DFT results

[HSE] α-Al2O3 (R-3c), N on O's site next to N on O's site, charge +1, spin 1/2, about C1 symmetry, nucleus: Al with 4 O at 1.76 to 2.22 Å and 2 N at 1.86 to 2.05 Å, 2.05 Å from the atom with the most spin (remark: the sign means little, as η is near 1): aluminum-27 nuclear quadrupole coupling eQV_zz/h = 8.36 MHz, η = 0.96
[DD-PBE0 on HSE06 geometries] wurtzite aluminium nitride (P63mc, No. 186), P(N) center, charge +1, spin 1/2, about C3v symmetry, nucleus: Al with 3 N at 1.85 Å and 1 P at 2.42 Å, 2.42 Å from the atom with the most spin: aluminum-27 nuclear quadrupole coupling eQV_zz/h = 20.0 MHz, integrated spin magnetization in the atom's Voronoi volume = 0.075 electrons